Calculations on gallium aluminum arsenide (GaAl5As6) (P-4m2) with SCAN+rVV10 yield a mean atomic volume of 22.7 Å³/atom.
With PET-MAD-S 1.6 (machine-learned potential), we obtain for ScAu3Al2 (P4/mmm) a mean atomic volume of 17.3 Å³/atom.
With DFT (r2SCAN), we obtain for yttrium scandium germanide (YScGe2) (Amm2) a mean atomic volume of 21.0 Å³/atom.
With DFT (r2SCAN), we obtain for lead mercury telluride (Pb2Hg3Te5) (I-4m2) a mean atomic volume of 40.3 Å³/atom.
Calculations on beryllium cadmium selenide (BeCdSe2) (Cm) (ε_biax = -0.75% in the (010) plane) with DFT (r2SCAN) yield a mean atomic volume of 22.1 Å³/atom.
Calculations on the Y-Rh-Au-Cd compound YRhAuCd (Pmmm) with DFT-PBEsol yield a mean atomic volume of 18.8 Å³/atom.
With MS2, we obtain for ordered Cd0.5Mg0.5O (P63/mmc) a mean atomic volume of 15.8 Å³/atom.
With DFT-PBEsol, we obtain for Hf2Ti3VIn2C2 (Fmmm) a mean atomic volume of 15.5 Å³/atom.